DFT results

Pca2₁ ZrO2 with Ba on 6.25% and Ta on 12.5% of the cation sites, stress-free, one quasi-random Zr26Ta4Ba2O64 cell, uniform polarization reversal through the tetragonal structure
functional: r²SCAN+rVV10
remark: not checked against measurements
polarization reversal barrier: 32.4 meV per formula unit
E_reversed − E_initial (dopants fixed in place): -14.7 meV per formula unit
switched charge density along c divided by two (P_s): 53.1 μC cm⁻²

clean 4H-SiC(11-20), etch step SF6(g) → 4 F (each on 1 Si) + SF2 (on 1 C) (SF6 breaking its S-F bond), 1.07 nm² cell
functional: rev-vdW-DF2//r²SCAN+rVV10
remark: not checked against measurements; its electronic state is in doubt
reaction energy relative to the separated reactants: -9.77 eV

non-crystalline Ga-Zn oxide of metal composition Ga:Zn = 2:1, O atom (bonded to 2 Ga and 1 Zn; 3.20 Å from the defect) at an O vacancy with one H 2.0 Å away (charge -1; as H on metal; the missing O was bonded to 2 Ga and 2 Zn; the metals nearest to the vacant site are Ga at 1.5 Å, Zn at 1.6 Å, Ga at 2.0 Å, Zn at 2.7 Å and Zn at 2.8 Å)
functional: LAK on r²SCAN geometries
remark: such values missed their lab check; a learned potential made the glass; metals trap two of the electrons
¹⁷O quadrupolar coupling constant C_Q: 5.03 MHz

amorphous Si2N2O with 1.7 NH2, 3.4 OH and 3.4 NH per nm², O atom (bonded to N of the surface) of reacted O2 (split into O (on N) and O (on Si)), coverage 0.85 per nm²
functional: r²SCAN ΔSCF on r²SCAN+rVV10 geometries
remark: its lab check passed, but had no case like this; one small patch, and a learned potential made the glass; the surface is metastable, as it has a lower form; other products may be lower
O 1s initial-state shift vs. the substrate line: 2.65 eV

amorphous SiO2 with a surface OH density of 4.1 nm⁻², etch step (*O)SiF3 + CHF3(g) → *OCHF2 + SiF4(g) (CHF3 breaking the last Si-O back bond; once the site has reacted with 2 HF), at the Si that starts bonded to F at 1.56, F at 1.57, F at 1.57 and O at 1.60 Å, whose 1.60 Å bond breaks, 1.45 nm² cell
functional: HSE06-D3(BJ)//r²SCAN+rVV10 with a ωB97M-V cluster correction
remark: r2SCAN+rVV10 missed its lab check on barriers; one patch of a glass that a learned potential made; one site of one small amorphous model; the saddle may be that of another motion; the surface is metastable, as it has a lower form
barrier height ΔE‡ above the adsorbed pre-reaction complex: 2.13 eV
transition-state energy relative to the separated reactants: 1.86 eV
reverse barrier height measured from the adsorbed product state: 1.96 eV
overall activation energy (maximum energy rise from any state to any later state, desorption included): 2.13 eV

rutile SnO2 [P42/mnm], Re on Sn's site, net spin 2 μB at charge +1 and 3 μB at charge 0
functional: r2SCAN
remark: one charge would lose its carrier to a band; this method missed its lab check
E(0/+) - E_VBM: 1.85 eV
E_CBM - E(0/+): -0.07 eV

the reaction CH3C(O)CHC(CH2)O* → CH2C(O)CHC(CH2)O* + H* on Al/Ru-terminated RuAl(110)
functional: harmonic transition-state theory on rev-vdW-DF2
remark: this method missed its lab check on barriers
log10(k_1/s⁻¹), forward step, T = 200 °C: 9.8
log10(k_1/s⁻¹), forward step, T = 300 °C: 10.3
log10(k_1/s⁻¹), forward step, T = 400 °C: 10.7
log10 of the reverse rate coefficient in s⁻¹ per surface site at 300 °C, for unit coverages of the reacting species: 8.0

polar Pca2₁ phase of HfO2 with 12.5 cat.% La and compensating vacancies on 3.12% of O sites, the La filling adjacent cation planes perpendicular to b in turn, stress-free, Hf28La4O62 cell, single domain, axis 1 the long one and 3 along the polarization as counted from fluorite
functional: HSE06
remark: not checked against measurements
elastic constant C44: 84 GPa
elastic constant C55: 64 GPa
elastic constant C66: 93 GPa

bare tetragonal SrTiO3(001), TiO2-ended, ordered monolayer of the sulfonic acid C18H38O3S (R-SO3H → RSO3* + H*, R = octadecyl, H* on a surface anion), 4.95 molecules per nm², 3 per cell
functional: rev-vdW-DF2
no. of gauche bonds in tails: 0 per cell
mean number of adsorbate–substrate bonds: 1.33 per molecule
mean molecule–substrate oxygen–titanium bond distance: 2.01 Å

solid LaCl3 [P63/m], etch reaction LaCl3(s) + 2 HNMe2(g) → LaCl(NMe2)2(g) + 2 HCl(g)
functional: ωB97M-V//r²SCAN+rVV10
remark: only r2SCAN+rVV10 has a lab check's verdict
net reaction energy per atom removed: 6.60 eV

bixbyite In2O3 [Ia-3, no. 206], In-site vanadium, charge 0, spin 1, on the In site with 6 O at a mean 2.19 Å, about C2 symmetry, nucleus: In with 6 O at 2.12 to 2.25 Å, 3.82 Å from the atom with the most spin, mean of 2 alike
functional: PBEsol on HSE06 geometries
NQCC of ¹¹⁵In: -109 MHz
Voronoi spin population of the atom: 0.001 electrons

zinc-blende CdTe, Cd-site Na next to Cd-site Ag, charge 0, Cs symmetry, local vibrational mode: the 4th highest of 4 found about its light atoms, mostly of atoms other than the defect's Na
functional: r2SCAN
remark: may lie within the host's longitudinal optical band
fraction of the mode's kinetic energy on a nearby Te atom: 0.28
fraction of the mode's kinetic energy on one Ag atom 3.18 Å from the defect Na atom: 0.16
fraction of the mode's kinetic energy on a nearby Cd atom: 0.09
proportion of the vibrational mode's kinetic energy localised on the sodium of the defect: 0.04
kinetic energy fraction of the mode localized on a Te neighbor at 3.40 Å from the defect Na: 0.03
kinetic energy fraction of the mode localized on a Te neighbor at 3.41 Å from the defect Na: 0.03